First-principles data

Q: What does r²SCAN+rVV10 with HSE06 band edges give for a substitutional Mg impurity at the As site (Mg_As) in alpha-As₂Se₃ (on the 4e site with 3 Se neighbours at a mean 2.42 Å) (remark: a further charge may be stable; this method missed its lab check)?
A: The minimum stable charge q_min is -1 e.

Q: What does DD-RSH-CAM give for a F interstitial (Fᵢ) in anatase TiO₂ (remark: a lower state may be missing; this method missed its lab check)?
A: The minimum stable charge q_min is -1 e.

Task: estimate the r²SCAN with HSE06 band edges result for Mg on Y's site in rhombohedral YOF (space group R-3m) (remark: this method missed its lab check).
Answer: minimum stable charge q_min -1 e

Task: estimate the r²SCAN with HSE06 band edges result for a substitutional I impurity at the Ge site (I_Ge) in zincblende GeSi (space group F4̄3m) (remark: a charge may not be stable).
Answer: minimum stable charge q_min -1 e

Q: What does DD-RSH-CAM give for interstitial C in In4AsP3 (space group P-43m) (an ordered alloy) (remark: a lower state may be missing; this method missed its lab check)?
A: The minimum stable charge q_min is 0.00 e.

Q: What does r²SCAN+rVV10 with HSE06 band edges give for a substitutional Na impurity at the Mo site (Na_Mo) in 2H-MoS₂ (remark: a charge may not be stable; a lower state may be missing; a further charge may be stable)?
A: The minimum stable charge q_min is -3 e.

Q: What does DD-RSH-CAM give for a substitutional N impurity at the O site (N_O) in HfZrO₄ (space group P2₁) (an ordered alloy, on the 2a site with 2 Zr + 1 Hf + 1 O neighbours at a mean 2.21 Å) (remark: a further charge may be stable; this method missed its lab check)?
A: The minimum stable charge q_min is -1 e.

Task: estimate the r²SCAN with HSE06 band edges result for Co on Al's site in YAl3N4 (space group Cm) (an ordered alloy, on the 2a site with 4 N neighbours at a mean 1.96 Å) (remark: a charge may not be stable; this method missed its lab check).
Answer: minimum stable charge q_min -2 e